Calculated properties

Calculations on orthorhombic Cu$_2$BaGeSe$_4$ [I222] (-0.75% biaxial strain in the (001) plane) with DFT-r2SCAN yield a lattice parameter a of 6.479 Å, a cell length b of 7.609 Å, a lattice constant c of 8.416 Å, a mass density of 5.227 g/cm3, an average nearest-neighbor distance of 2.444 Å and a minimum first-shell distance around Ge of 2.376 Å. As measured, unstrained Cu2BaGeSe4 (trigonal, P31) has a density of 5.451 g/cm³ (from X-ray cell).